DFT results

Crystal	Space group	System	Functional	Remark	Result	experiment
Fe3Mn2	#69	(010) slab, 7.8 Å thick film	MEAM (force field)	-	γ_surf 2.00 J m-2	-
In2SeS	P3m1	sheet, 3 layers	MACE-MPA-0+D3(BJ) (machine-learned potential)	-	energy of cleavage 0.29 J m-2	-
CHf	#186	vanadium substituting for Hf (3-fold site), 6.25% V doping	optB88-vdW	-	calculated energy gap between occupied and unoccupied states 0.000 eV	-
CHf4N3	#166	(11-20) slab, 8.0 Å thick film	r²SCAN	-	DOS near E_F (about ±0.2 eV) 0.465 states/eV per atom	-
MgCdSe2	R3m	(11-20) surface, 6.4 Å film	revPBE+D3(BJ)	-	E_vac − E_CBM 3.60 eV	-
Ba2ClP	#166	(11-20) slab, 6.9 Å thick film	GGA-PBEsol	-	E_vac − E_VBM 2.90 eV	-
antifluorite Rb2S	#225	I_S center, 12.5% I doping	B3LYP	doubtful: the k-mesh, or the interpolation on it, may be too coarse	calculated largest E_g near the Fermi energy 2.230 eV; calculated energy gap between occupied and unoccupied states 0.000 eV; total magnetic moment per cell 1 μ_B; largest on-site spin moment 0.009 μ_B	-
CuNi2Sn	#63	(001) slab, 4.3 Å thick film	MACE-MPA-0 (machine-learned potential)	-	γ_surf 1.09 J m-2	-
CSi3Sn2	#150	-	GGA-PBEsol	-	enthalpy of formation 0.21 eV/atom	-
C2Ge5Si	#111	Al_Ge center (next to 4 Ge), substitution level 1/20	GGA-PBE	-	DOS near E_F (about ±0.4 eV) 0.183 states/eV per atom	-
BiBr2SbSe2	#11	S_Se center (next to 3 Sb), substitution level 1/8	PET-OMat-S+D3(BJ) (machine-learned potential)	-	energy of substitution -0.18 eV	-
cubic KO3Ta	-	Nb_Ta center, substitution level 1/8	GGA-PBEsol	-	a 3.990 Å; ⟨d_NN⟩ (dopant site, 6-fold coordination) 1.993 Å; relative variation of the volume per atom -0.031 %	-
Al	#225	(311) slab, 3.6 Å thick film	GGA-PBEsol	-	DOS near E_F (about ±0.2 eV) 0.638 states/eV per atom	-
B2InO6V	#148	Ti_V center, substitution level 1/4	GGA-PBE	-	largest on-site spin moment 1.994 μ_B	-
diamond cubic Si	Fd-3m	(001) surface, 4.1 Å film, hydrogen-capped	HSE	-	calculated minimum vertical band gap 3.385 eV	bulk Si (Fd-3m): smallest direct gap 3.4 eV (298 K, at Γ)
Nb2W2S3Se5	P3m1	neutral Se-on-S antisite (site 3 of 3), 36-atom cell	GFN1-xTB (tight binding)	-	DOS near E_F (about ±0.4 eV) 0.545 states/eV per atom	-